Computed values

elementary step HCOOH* → CHOH* + O* on CO-covered Ru(0001) with 5.9 preadsorbed CO per nm², 1.02 nm² cell
functional: harmonic transition-state theory on RPBE//rev-vdW-DF2
remark: the reactant is unbound in this method, so this means little
lg(k_fwd/s⁻¹) at 200 °C: 3.6
lg(k_fwd/s⁻¹) at 300 °C: 5.1
lg(k_fwd/s⁻¹) at 400 °C: 6.3